[r²SCAN+rVV10] tetradymite (Bi2Te2S) (R-3m): density = 7.31 g/cm³, energy relative to the most stable decomposition products = -10 meV/atom, atomization energy per atom = 2.95 eV per atom; vs lab value: density = 7.5 g/cm³ (tetradymite, natural mineral)
[r²SCAN+rVV10] ordered Mg0.75Zn0.25S (P-43m): density = 2.55 g/cm³, energy relative to the most stable decomposition products = 56 meV/atom, atomization energy per atom = 3.89 eV per atom
[PBEsol] ordered In0.5Ga0.5Bi (P-4m2): density = 9.09 g/cm³, energy relative to the most stable decomposition products = 35 meV/atom, density of states at the Fermi energy = 0.21 per eV per atom
[r2SCAN] Ba3Rh(CN)3 (P6_3/m): density = 4.55 g/cm³, energy relative to the most stable decomposition products = -94 meV/atom, atomization energy per atom = 5.61 eV per atom
[r2SCAN] Li4ZrO4 (lithium orthozirconate) (Cmcm): density = 3.19 g/cm³, energy relative to the most stable decomposition products = 58 meV/atom, atomization energy per atom = 5.18 eV per atom; vs lab value: Li4ZrO4 (monoclinic, Cc): density = 3.86 g/cm³
[r2SCAN] SrCa2Ag (Cmcm): density = 3.09 g/cm³, energy relative to the most stable decomposition products = 14 meV/atom, atomization energy per atom = 2.37 eV per atom, density of states at the Fermi energy = 0.88 per eV per atom
[r²SCAN+U+rVV10] ecandrewsite (zinc metatitanate): density = 5.23 g/cm³, energy relative to the most stable decomposition products = -1 meV/atom; vs lab value: density = 5.16 g/cm³
[PBEsol] DyB2C2 (P4/mbm): density = 6.97 g/cm³, energy relative to the most stable decomposition products = -23 meV/atom, density of states at the Fermi energy = 0.17 per eV per atom
[r²SCAN+rVV10] MgGa2SnN4 (Pc): density = 5.63 g/cm³, energy relative to the most stable decomposition products = 14 meV/atom, atomization energy per atom = 4.44 eV per atom
[r2SCAN] ScTe5 (P21/c): density = 4.90 g/cm³, energy relative to the most stable decomposition products = 132 meV/atom, atomization energy per atom = 3.03 eV per atom
[r2SCAN] KPd4F12 (R-3): density = 4.65 g/cm³, energy relative to the most stable decomposition products = 45 meV/atom, atomization energy per atom = 3.28 eV per atom
[r2SCAN] Rh2ZrSi (Pnma): density = 8.79 g/cm³, energy relative to the most stable decomposition products = 15 meV/atom, atomization energy per atom = 6.35 eV per atom, density of states at the Fermi energy = 0.47 per eV per atom
[r²SCAN+rVV10] anorthite (CAS2) (P-1): density = 2.80 g/cm³, energy relative to the most stable decomposition products = 30 meV/atom, atomization energy per atom = 6.52 eV per atom; vs lab value: density = 2.76 g/cm³ (anorthite, triclinic)
[r²SCAN+rVV10] BiScTe3 (P2/m): density = 6.47 g/cm³, energy relative to the most stable decomposition products = 39 meV/atom, atomization energy per atom = 3.67 eV per atom
[r2SCAN] Sr2ZnIrO6 (I4/m): density = 7.10 g/cm³, energy relative to the most stable decomposition products = -28 meV/atom, atomization energy per atom = 4.91 eV per atom
[r²SCAN+rVV10] MgCd2Se3 (Cmc2_1): density = 4.88 g/cm³, energy relative to the most stable decomposition products = 8 meV/atom, atomization energy per atom = 3.06 eV per atom